Computed values

AsBeLi [P4/nmm] was studied in diffusion Monte Carlo on cohesion (with LDA's fixed nodes), where its DMC atomization energy per atom equals 3.18 eV per atom.
Within diffusion Monte Carlo on cohesion (with LDA's fixed nodes), Al2Mg3Se6 [R-3m] is found to have a DMC atomization energy per atom of 3.80 eV per atom.